{"formula": "Cs3Ca2F7(001) slab", "sg": "I4/mmm", "xc": "r²SCAN", "ionization energy [eV]": 6.4}
{"formula": "Gd3GaO6(110) slab", "sg": "Cmc2_1", "xc": "r²SCAN", "ionization energy [eV]": 5.4}
{"formula": "Ti3Sn7O20", "sg": "Cmmm", "case": "(010) surface", "xc": "r²SCAN", "ionization energy [eV]": 7.7}
{"formula": "Ag2CdS2(010) slab", "sg": "P2_1/c", "xc": "r2SCAN+rVV10", "ionization energy [eV]": 6.0}
{"formula": "CuMgInTe3(010) slab", "sg": "Cm", "xc": "r²SCAN", "ionization energy [eV]": 5.1}
{"formula": "Tl3ZnCl5(101) slab", "sg": "I4/mcm", "xc": "r²SCAN", "ionization energy [eV]": 6.8}
{"formula": "La3AgSnS7(10-10) slab", "sg": "P6_3", "xc": "r²SCAN", "ionization energy [eV]": 5.8}
{"formula": "CaZn2Sb2(0001) slab", "sg": "P-3m1", "xc": "r2SCAN+rVV10", "ionization energy [eV]": 4.5}